Calculated properties

Pd₅SnSe in P4/mmm, tin-site lead (Pb_{Sn}), 1 in 4 by BEEF-vdW (remark: doubtful: it includes the strain energy of another functional's geometry) → substitution energy E_sub 0.86 eV
Bi₂Sb₂STe₅ in Cm, tellurium-site arsenic (As_{Te}) (site 5 of 5), 1 in 15 by rev-vdW-DF2 (remark: doubtful) → substitution energy E_sub 0.72 eV
L12 Pt₃Sn in Pm3̄m, tin-site aluminum (Al_{Sn}), 1 in 8 by DFT-PBEsol → substitution energy E_sub -1.25 eV
Zr₃Zn₄Se in I4/mcm, zinc-site magnesium (Mg_{Zn}), 1 in 16 by DFT-r2SCAN → substitution energy E_sub 0.81 eV
β-bismuth tantalate, bismuth-site hafnium (Hf_{Bi}) (site 2 of 2), 1 in 4 by DFT (LDA) (remark: doubtful: it includes the strain energy of another functional's geometry) → substitution energy E_sub -4.50 eV
Hf₆CuZn₅ in C2/m, zinc-site gold (Au_{Zn}) (site 1 of 3), 1 in 10 by optB88-vdW (remark: doubtful: it includes the strain energy of another functional's geometry) → substitution energy E_sub -0.54 eV
Zr2RhPt3Si4 in P-4m2, Hf substituting for Zr, 1 in 8 by MACE-MPA-0 (machine-learned potential) → substitution energy E_sub 0.43 eV
Ge3SiC in Cm, P substituting for C (next to 3 Ge and 1 Si), 1 in 6 by DFT (LDA) (remark: doubtful: it includes the strain energy of another functional's geometry) → substitution energy E_sub -1.41 eV